Within HISS, a regular Al-O bond near the interface of amorphous Al$_2$O$_3$ on SnO(001) (0.4 Å into the amorphous Al2O3 from interface 1, total charge 0, reaction: Al-O + HF → Al-F + H-O) (remark: one path at one site in one model; the bonds that change differ from those named; an end point may not be fully relaxed; may include a change elsewhere in the stack; more than one step, with one saddle converged; HSE06 and r2SCAN have different tops; not checked against measurements) is found to have a reverse energy barrier of 1.15 eV.

Within rev-vdW-DF2//r²SCAN+rVV10, the etch step *InBr2 + Br2(g) → *InBr2-Br + Br (on 1 As), where Br is shared with In (Br2 splitting its Br-Br bond; once the site has reacted with 2 Br2) on clean InAs(110) (1.57 nm² cell) (remark: not checked against measurements; a higher saddle may lie on the way; a lower path may exist; the saddle covers only a later part of the step; the saddle covers only part of the step; the saddle may be that of another motion) is found to have a reverse activation barrier, E$_a$,rev of 1.61 eV.

a threefold-coordinated Si atom (two Si neighbors, one O neighbor, one dangling bond) near the substrate interface in Si(001)/SiO$_2$/HfO$_2$ model 2 (0.5 Å into the Si from interface 1, the upper (001) face of Si against SiO2, total charge -1, reaction: Si-H + H in a bond of the channel → bare Si + H2) was studied in hybrid DFT (HSE06) (remark: one path at one site in one model; the bonds that change differ from those named; an end point may not be fully relaxed; the products have a lower arrangement; this method missed its lab check), where its reverse energy barrier equals 1.01 eV.

Within HSE06+D3(BJ), an O vacancy near the interface of a-Al$_2$O$_3$ on ML WSe$_2$ (2.1 Å into the amorphous Al2O3 from interface 1, total charge +1, reaction: H in the O vacancy → the vacancy + H on a nearby anion) (remark: one path at one site in one model; may include a change elsewhere in the stack; not checked against measurements) is found to have a reverse energy barrier of 0.06 eV.

Within RPBE//r²SCAN+rVV10, the reaction CH3* + H* → CH4(g) (recombinative desorption) at two bonded surface atoms (In-CH3 and N-H) on otherwise clean InN(11-20) (1.40 nm² cell) (remark: r2SCAN+rVV10 missed its lab check on barriers; a higher saddle may lie on the way; the saddle covers only a later part of the step; the saddle covers only part of the step; the surface rearranged as it relaxed) is found to have a backward barrier from the adsorbed products of 1.01 eV.

a Si dangling bond (backed by three N) near the interface of SiO2 on Si3N4 (2.0 Å into the amorphous Si3N4 from interface 1, total charge +1, reaction: Si-H → bare Si + H on a nearby anion) was studied in HISS (remark: one path at one site in one model; may include a change elsewhere in the stack; not checked against measurements), where its reverse energy barrier equals 0.96 eV.

Within DFT (r2SCAN), a Si dangling bond (backed by three N) near the interface of Si3N4 on the polar faces of Al0.25Ga0.75N (5.1 Å into the amorphous Si3N4 from interface 2, the N face, (000-1), of Al0.25Ga0.75N against Si3N4, total charge 0, reaction: Si• + NH3 → Si-NH2 + H) (remark: one path at one site in one model; the bonds that change differ from those named; not checked against measurements) is found to have a reverse energy barrier of 0.21 eV.

The reaction O-H* + AlMe3 → O-AlMe2* + CH4 (first ligand exchange) on hydroxyl-terminated hexagonal La$_2$O$_3$(0001) with a surface OH density of 10.0 nm⁻² (1.20 nm² cell) was studied in r²SCAN+rVV10 (remark: this method missed its lab check on barriers; other bonds change too), where its backward barrier from the adsorbed products equals 1.92 eV.

Within hybrid DFT (HSE06), a near-interface Si dangling bond with two Si and one Ge back-bonds at SiO$_2$ on Si-strained Si$_{0.5}$Ge$_{0.5}$(001) (0.8 Å into the Si0.5Ge0.5 from interface 2, total charge 0, reaction: Si-H + HF → Si-F + H2) (remark: one path at one site in one model; not checked against measurements) is found to have a reverse energy barrier of 1.74 eV.

The etch step (*Si)(*SiF)SiF2 + F2(g) → (*Si)SiF3 + *SiF2 (F2 breaking the Si-Si chain bond; once the site has reacted with 1 F2) on F-covered Si(110) with one adatom bound to each topmost Si (1.25 nm² cell) was studied in HSE06-D3(BJ)//r²SCAN+rVV10 with a ωB97M-V cluster correction (remark: r2SCAN+rVV10 missed its lab check on barriers; a ligand bridges two atoms, which the equation doesn't show; a lower path may exist; for an etchant aimed at that atom, though a free one may go elsewhere; the molecule's second half may instead land elsewhere or escape), where its reverse activation barrier equals 7.45 eV.

Within HSE06-D3(BJ)//r²SCAN+rVV10 with a CCSD(T) cluster correction, the etch step (*CH2)SiF3 + HF(g) + NH3(g) → *CH3 + NH3(g) + SiF4(g) (HF breaking the last Si-C back bond, with NH3 as the proton's relay) on α-cristobalite SiO$_2$(101) surface with 4.9 single silanols/nm² (1.63 nm² cell) (remark: r2SCAN+rVV10 missed its lab check on barriers; a barrierless path may exist; a higher saddle may lie on the way; the saddle covers only a later part of the step; the saddle covers only part of the step) is found to have a backward barrier from the surface-bound products of 1.89 eV.

The etch step (*N)2(*NH)Si(NH2) + HF(g) → (*N)(*NH)SiF(NH2) + *NH (HF breaking the Si-N back bond (to *N), with a neighbouring group of the surface as the proton's relay) on β-Si$_3$N$_4$(0001) surface with 6.0 NH$_2$ and 6.0 NH groups per nm² (1.50 nm² cell) was studied in HSE06-D3(BJ)//r²SCAN+rVV10 (remark: r2SCAN+rVV10 missed its lab check on barriers), where its reverse activation barrier, E$_a$,rev equals 1.41 eV.

a near-interface Ga dangling bond backed by three As, HfO$_2$ on GaAs(110) (1.0 Å into the GaAs from interface 1, the upper (110) face of GaAs against HfO2, total charge +1, reaction: Ga-H → bare Ga + H in a nearby bond) was studied in hybrid DFT (HSE06) (remark: one path at one site in one model; the bonds that change differ from those named; not checked against measurements), where its reverse energy barrier equals 0.28 eV.

Within RPBE, a threefold-coordinated Si with two Si and one O neighbours and a dangling bond, near the SiO$_2$/Si(001) interface (model 3) (0.7 Å into the Si from interface 2, total charge 0, reaction: Si• + H2O → Si-OH + H) (remark: one path at one site in one model; the bonds that change differ from those named; the released atom ends up bonded, not free; only one step of a longer route, starting from an intermediate; not checked against measurements) is found to have a reverse energy barrier of 0.80 eV.

Within HISS, an O vacancy near the interface of HfO2 on Ge(001) (2.4 Å into the amorphous HfO2 from interface 1, the upper (001) face of Ge against HfO2, total charge +1, reaction: H in the O vacancy → the vacancy + H on a nearby anion) (remark: one path at one site in one model; the vacancy has moved by the end; more than one step, with one saddle converged; a lower spin state wasn't relaxed; not checked against measurements) is found to have a reverse energy barrier of 3.26 eV.

The etch step Cl(g) → Cl (on its neighbour Si), with none of the surface's bonds parted (the first reaction of Cl• near the Ge-Si back bond of (*Si)2(*SiCl)GeCl) on (100)-(2×1) Si$_{0.5}$Ge$_{0.5}$ with one Cl on each dimer atom (near the site: one Si atom starts bonded to Si at 2.35, Ge at 2.38, Ge at 2.40, Ge at 2.40 Å, 1.22 nm² cell) was studied in RPBE//r²SCAN+rVV10 (remark: r2SCAN+rVV10 missed its lab check on barriers; another bond may react more easily; its electronic state is in doubt; one random arrangement of the alloy; semilocal DFT tends to lower or remove radicals' barriers; the etchant has already bound at the start; the saddle covers only part of the step; the saddle may be that of another motion), where its reverse activation barrier, E$_a$,rev equals 0.21 eV.

Within DFT (r2SCAN), a regular O atom near the interface of Si$_4$O$_5$N$_2$ on Si(001) (0.2 Å into the Si from interface 1, total charge +1, reaction: H in a bond of the channel → H on the interface's O) (remark: one path at one site in one model; an end point may not be fully relaxed; more than one step, with one saddle converged; not checked against measurements) is found to have a reverse energy barrier of 1.04 eV.

Within rev-vdW-DF2//r²SCAN+rVV10, the reaction C(CH3)3* → H* + CH2C(CH3)2(g) (β-hydride elimination; the group's β H atom goes to the Ga atom that bore the alkyl) at two bonded surface atoms (Ga-C(CH3)3 and bare As) on otherwise bare GaAs(110) (1.35 nm² cell) (remark: not checked against measurements; a higher saddle may lie on the way; a lower path may exist; the saddle covers only a later part of the step; the saddle covers only part of the step; the surface rearranged as it relaxed) is found to have a backward barrier from the adsorbed products of 0.33 eV.

The etch step *OH + *OH → *O + H2O(g) (H2O forming from OH and a neighbouring OH; once the site has reacted with 2 HCl) on bare IrO2(110) (1.20 nm² cell) was studied in rev-vdW-DF2//r²SCAN+rVV10 (remark: not checked against measurements; its electronic state is in doubt; the initial surface may have a lower form), where its backward barrier from the adsorbed product state equals 1.15 eV.

a Si dangling bond (backed by three C) near the interface of SiO2 on the polar faces of 4H-SiC (0.8 Å into the 4H-SiC from interface 1, the Si face, (0001), of 4H-SiC against SiO2, total charge +1, reaction: Si-H → H in one of that atom's back bonds) was studied in DFT (r2SCAN) (remark: one path at one site in one model; an end point may not be fully relaxed; the same calculation in HSE06 missed its lab check), where its reverse energy barrier equals 0.08 eV.